Computed values

## beta-MoSi2, neutral Mo monovacancy, Mo-rich conditions
r²SCAN results
formation energy before relaxation: 3.64 eV
change in net magnetisation: 0.0 Bohr magnetons

## SrGe(PO4)2 in C2/m, neutral P vacancy, P-rich
r²SCAN results
formation energy before relaxation: 16.29 eV
change in net magnetisation: 1 Bohr magnetons

## ordered AlSb0.25As0.75 in P-43m, neutral Sb monovacancy, Sb-rich conditions
r²SCAN+rVV10 results
formation energy before relaxation: 4.12 eV
change in net magnetisation: 1 Bohr magnetons

## SnGeTe2 in R3m, neutral Sn vacancy, Sn-rich
r²SCAN+rVV10 results
formation energy before relaxation: 0.32 eV
change in net magnetisation: 0.0 Bohr magnetons

## tantalum carbide Ta3C2 in R-3m, neutral Ta monovacancy, Wyckoff 3a, (x, y, z) = (0, 0, 0), Ta-rich chemical potentials
r²SCAN results
formation energy before relaxation: 4.70 eV
change in net magnetisation: 0.0 Bohr magnetons

## manganese nitride Mn3N in Amm2, neutral N monovacancy, N-rich conditions
r²SCAN results
formation energy before relaxation: 1.53 eV
change in net magnetisation: 0.0 Bohr magnetons

## infinite-layer CuSrO2 in P4/mmm, neutral Cu monovacancy, Cu-rich conditions
r²SCAN results
formation energy before relaxation: 2.89 eV
change in net magnetisation: 0.4 Bohr magnetons

## Th5Pb4 in P63/mcm, neutral Pb vacancy, site 2b at 0 0 0, Pb-rich
r²SCAN results
formation energy before relaxation: 1.60 eV

## lanthanum tungsten oxide La2W3O12 in C2/c, neutral O monovacancy, 8f site at (0.12, 0.21, 0.43), O-rich conditions
r²SCAN results
formation energy before relaxation: 5.32 eV
change in net magnetisation: 0.0 Bohr magnetons

## Heusler ScCu2Ga in Fm-3m, neutral Ga vacancy, Ga-rich
r²SCAN results
remark: ends as Cu on Ga's site beside a vacancy of Cu
formation energy before relaxation: 3.26 eV
change in net magnetisation: 0.0 Bohr magnetons

## Fe5B2P in I4/mcm, neutral B monovacancy, B-rich conditions
r²SCAN results
formation energy before relaxation: 1.20 eV
change in net magnetisation: 1.1 Bohr magnetons

## silver copper fluoride AgCuF3 in P-1, neutral F monovacancy, 2i site at (0.19, 0.27, 0.96), F-rich conditions
r²SCAN results
formation energy before relaxation: 3.96 eV
change in net magnetisation: 1 Bohr magnetons